Simulation summary

Compound & Space group & Method & Highest magnetic moment on any atom [μB] & Volume magnetization μ$_{0M}$ [T] & Ferromagnetic stabilization energy relative to the lowest competing magnetic order [meV per magnetic atom] \\
\hline
monoclinic FeCrNb$_{2}$O$_{8}$ & P2 & r2SCAN+U & 3.98 & 0.00 & -10 \\
rhombohedral KCeO$_{2}$ & R$\bar{3}$m & DFT-r2SCAN & 0.92 & 0.16 & 0.0 \\